DFT results

crystal & functional & remark & result \\
\hline
titanium dioxide (101) [I41/amd] grown on AlInAs2(100) [P-4m2] [zincblende (110)] & r²SCAN+rVV10 & - & work of separation 0.517 J/m²; shortest distance across 1.78 Å; interface dipole 0.428 eV \\
silver(111) [Fm-3m] grown on ceria(111) [Fm-3m] & r²SCAN+rVV10 & this method failed a lab check: work of separation & work of separation 0.898 J/m² \\
Cmcm CaAg(010) on Pm-3m MgAg(111) & r²SCAN+rVV10 & - & work of separation 1.63 J/m²; shortest distance across 2.83 Å; contact potential -1.17 eV \\
antimony telluride (0001) [R-3m] grown on SrGeTeO6(11-22) [P312] & r²SCAN+rVV10 & - & work of separation 0.303 J/m²; shortest distance across 3.04 Å; interface dipole -0.507 eV \\
interface between nickel(111) and tungsten trioxide (010) & r²SCAN+rVV10 & this method failed a lab check: a work of adhesion's change between two substrates & work of separation 0.930 J/m²; work of adhesion (at most twice the metal's surface energy) 0.932 J/m²; contact angle 129 degrees \\
lead(II) oxide (100) [Pbcm] grown on germanium selenide (100) [Pnma] & r²SCAN+rVV10 & - & work of separation 0.348 J/m²; shortest distance across 3.47 Å; interface dipole -0.286 eV \\
platinum(110) [Fm-3m] grown on lithium sulfide (111) [Fm-3m] & r²SCAN+rVV10 & this method failed a lab check: work of separation & work of separation 1.33 J/m² \\
Nb3B4(001) [Immm] grown on silicon disulfide (110) [Ibam], fit 2 & r²SCAN+rVV10 & this method failed a lab check: work of separation & work of separation 1.35 J/m² \\
thallium bismuth telluride (10-14) [R-3m] grown on CdZnTe2(100) [P-4m2] [zincblende (110)] & r²SCAN+rVV10 & - & work of separation 0.469 J/m²; shortest distance across 2.90 Å; interface dipole -0.499 eV \\
TmAu(100) [Pm-3m] grown on strontium bismuth tantalate (100) [Cmc21] & r²SCAN+rVV10 & this method failed a lab check: work of separation & work of separation 4.31 J/m² \\
TiN(001) on TiO2(001) (anatase structure) & r²SCAN+rVV10 & this method failed a lab check: a work of adhesion's change between two substrates & work of separation 1.45 J/m²; work of adhesion (at most twice the metal's surface energy) 1.45 J/m²; contact angle 101 degrees \\
TbNiSb(100) [F-43m] grown on sodium chloride (100) [Fm-3m] & r²SCAN+rVV10 & - & work of separation 0.469 J/m²; shortest distance across 2.34 Å; interface dipole 1.45 eV \\
calcium fluoride (110) [Fm-3m] grown on calcium stannate (01-12) [R-3] & r²SCAN+rVV10 & - & work of separation 1.12 J/m²; shortest distance across 2.05 Å; interface dipole -0.844 eV \\
Im-3m Li(110) on Cmcm HfSi2(021), fit 3 & r²SCAN+rVV10 & - & work of separation 1.97 J/m²; shortest distance across 2.49 Å; contact potential -1.65 eV \\
Sr3As4(110) [Fdd2] grown on tin selenide (010) [Cmcm] & r²SCAN+rVV10 & - & work of separation 0.584 J/m²; shortest distance across 2.75 Å; interface dipole -0.740 eV \\
P63/mmc MoSe2(0001) on I-42m Ag2ZnSnS4(001) & r²SCAN+rVV10 & - & work of separation 0.406 J/m²; shortest distance across 2.72 Å; interface dipole -0.470 eV \\
Ti6O(10-10) [P-31c] grown on molybdenum ditelluride (0001) [P63/mmc] & r²SCAN+rVV10 & this method failed a lab check: work of separation & work of separation 1.43 J/m² \\
zirconia(001) [P42/nmc] grown on germanium telluride (100) [Fm-3m] & r²SCAN+rVV10 & - & work of separation 0.518 J/m²; shortest distance across 1.91 Å; interface dipole -0.398 eV \\
Ti3InN(111) [Pm-3m] grown on gold(111) [Fm-3m] & r²SCAN+rVV10 & - & work of separation 3.67 J/m²; shortest distance across 2.78 Å; contact potential -0.581 eV \\
lanthanum monosulfide (100) [Fm-3m] grown on scandium vanadate (110) [I41/amd] & r²SCAN+rVV10 & this method failed a lab check: work of separation & work of separation 1.40 J/m² \\
aluminum(111) [Fm-3m] grown on cadmium selenide (11-20) [P63mc] & r²SCAN+rVV10 & this method failed a lab check: work of separation & work of separation 0.552 J/m² \\
Sr3GeO(100) [Pnma] grown on InGaAs2(100) [P-4m2] [zincblende (110)] & r²SCAN+rVV10 & - & work of separation 1.29 J/m²; shortest distance across 2.56 Å; interface dipole -2.68 eV \\
tin monoxide (001) [P4/nmm] grown on La2GeI2(0001) [R-3m] & r²SCAN+rVV10 & - & work of separation 0.212 J/m²; shortest distance across 4.05 Å; interface dipole -0.301 eV \\
germanium difluoride (101) [P212121] grown on cadmium cyanamide (01-12) [R-3m] & r²SCAN+rVV10 & - & work of separation 0.349 J/m²; shortest distance across 2.36 Å; interface dipole -0.287 eV \\
Ca4P2O(001) [I4/mmm] grown on molybdenum ditelluride (0001) [P63/mmc] & r²SCAN+rVV10 & - & work of separation 0.469 J/m²; shortest distance across 3.36 Å; interface dipole -0.708 eV \\
tungsten disilicide (001) [I4/mmm] grown on niobium(100) [Im-3m] & r²SCAN+rVV10 & - & work of separation 5.19 J/m²; shortest distance across 2.71 Å; contact potential 0.975 eV \\
Cmcm Pd3S(111) on P63/mmc Ti2AlN(0001) & r²SCAN+rVV10 & - & work of separation 4.80 J/m²; shortest distance across 2.47 Å; contact potential -0.209 eV \\
Nb4AlC3(0001) [P63/mmc] grown on cadmium sulfide (0001)A [P63mc] & r²SCAN+rVV10 & this method failed a lab check: work of separation & work of separation 2.75 J/m² \\
Ta2GaC(0001) [P63/mmc] grown on boron nitride (110) [F-43m] & r²SCAN+rVV10 & this method failed a lab check: work of separation & work of separation 3.76 J/m² \\
Fm-3m PbTe(110) on P42/mnm SnO2(100), fit 3 & r²SCAN+rVV10 & - & work of separation 0.966 J/m²; shortest distance across 2.46 Å; interface dipole -1.43 eV \\
zirconium disulfide (0001) [P-3m1] grown on magnesium germanide (110) [Fm-3m] & r²SCAN+rVV10 & - & work of separation 0.613 J/m²; shortest distance across 2.46 Å; interface dipole 1.63 eV \\
copper(111) [Fm-3m] grown on Ca3GeO(100) [Imma], fit 2 & r²SCAN+rVV10 & this method failed a lab check: work of separation & work of separation 1.33 J/m² \\